DFT results

Q: What does r²SCAN give for Ni4Pt2Ga (P1)?
A: The volume is 12.5 Å³ per atom.

Q: What does r2SCAN+rVV10 give for orthorhombic sulfur tetrabromide (SBr4) (Ama2)?
A: The volume is 30.8 Å³ per atom.

Task: estimate the r²SCAN result for monoclinic Ga2CrU (P21/m).
Answer: volume 17.0 Å³ per atom

Q: What does r²SCAN give for Au4ZnSn (P2/m)?
A: The volume is 18.4 Å³ per atom.